Calculated properties

| Crystal | Space group | Case | Theory | Result |
|---|---|---|---|---|
| LiBC | P6$_3$/mmc, hexagonal | - | r²SCAN | heat of formation -0.45 eV per atom |
| La$_2$SiO$_5$ | P2$_1$/c, monoclinic | - | HSE06 | calculated smallest direct band-gap energy E$_g$,dir 6.31 eV |
| Cs$_2$MgS$_2$ | P$\bar{4}$m2, tetragonal | no spin | r²SCAN+rVV10 | average volume per atom 30.1 Å3/atom |
| Be$_2$NF | P$\bar{4}$m2, tetragonal | - | r²SCAN+rVV10 | heat of formation -1.93 eV per atom |